Calculated properties

Cu3Hg2I7 (C2221) by r2SCAN+rVV10 => calculated density 6.18 g/cc, ΔE vs. competing phases 14 meV/atom, atomisation energy per atom 2.25 eV atom⁻¹
Zn3PbLi2O6 (P31m) by DD-RSH-CAM with spin-orbit coupling => calculated minimum direct energy gap less the fundamental gap with the dielectric-dependent range-separated hybrid DD-RSH-CAM 0.00 eV
Cs4AsF3 (Cmcm), (010) surface by r2SCAN+rVV10 => surface energy 0.1 J/m²
Cu4ZrSi2 (P4_2/mnm) by r2SCAN => ΔEf -0.4 eV atom⁻¹
Ni15Y15PbTlO56 (C2) by r2SCAN+U => calculated density 6.09 g/cc
CaC2 (P6_3/mmc) by HSE06+D3 => total magnetic moment per atom 0.0 Bohr magnetons per atom
Ti3La2K2O10 (I4/mmm) by r2SCAN => bulk modulus B 116 GPa
W2O11P2 (Pnma) by r2SCAN+U => total magnetic moment per atom 0.0 Bohr magnetons per atom
CaGdAlO4 (Cmcm), interstitial H by r2SCAN => binding energy Eb of one inserted H atom -2.46 eV, volume change on inserting one H atom 4.2 Å3, net cell magnetic moment change ΔM for one added H atom 1 μ_B
Nb9Li7O18 (Cm) by r2SCAN => calculated density 5.55 g/cc, ΔE vs. competing phases 50 meV/atom, atomisation energy per atom 6.12 eV atom⁻¹, DOS(EF) 0.12 per eV per atom
TaIn6Bi6AcBa14O42 (R-3) by r2SCANh => mean atomic volume 15 Å^3/atom
pyrochlore Sc2Si2O7 (Fd-3m), neutral missing Si atom by r2SCAN => change in net magnetic moment per vacancy 0.00 μ_B
Ge7SiO16 (Cmmm) by r2SCAN+rVV10 => total magnetic moment per atom 0.0 Bohr magnetons per atom
ScPa2KP4 (R-3m) by r2SCAN => mean atomic volume 24 Å^3/atom
Ba2C3 (Pnnm), (211) surface by r2SCAN => surface energy 0.6 J/m²
GeSi6N4 (P2_1), neutral missing N atom, under nitrogen-rich conditions by r2SCAN => formation energy 4.9 eV
NbXeF7 (P2_1/c) by r2SCAN => clamped-ion permittivity ε∞ computed with the r2SCAN functional 2.34
gamma-CuTi (P4/nmm), (001) surface by r2SCAN => surface energy 2.0 J/m²
Hf5Ir2Cu3AlSn4 (C2) by r2SCAN => mean atomic volume 20 Å^3/atom
NbTe4 (P4/ncc) by r2SCAN+rVV10 => ΔEf -0.4 eV atom⁻¹
NbFeAs (F-43m), (111) surface, no spin by r2SCAN (remark: may be polar) => surface energy 2.2 J/m²
RbKSn2O3 (R-3m), (0001) surface by r2SCAN => E_vac − E_VBM 2.8 eV
alpha-B6O by r2SCAN => ΔEf -0.8 eV atom⁻¹
MgRuB2 (Pnma), (101) surface by r2SCAN => surface energy 1.6 J/m²
Ge6SiO8 (F-43m) by r2SCAN => ΔEf -1.5 eV atom⁻¹
Ni10KGe5 (P4/mmm), (001) surface by RPBE => E_ads(H) from RPBE 0.04 eV
AlBiO3 (I4/m) by HSE06 => calculated Eg 3.1 eV
Cs2MgSe2 (Ibam) by HSE06 => calculated Eg 3.3 eV
Al2CdS4 (P-3m1) by r2SCAN+rVV10 => total magnetic moment per atom 0.0 Bohr magnetons per atom
ReBaAsO7 (P2_1) by r2SCAN => calculated minimum direct band gap 4.41 eV
InIrRuHf (P4_2/mmc), (001) surface by r2SCAN => surface energy 2.5 J/m²
ZnCd3Te4 (P6_3mc), (10-10) surface by r2SCAN+rVV10 => E_vac − E_VBM 5.5 eV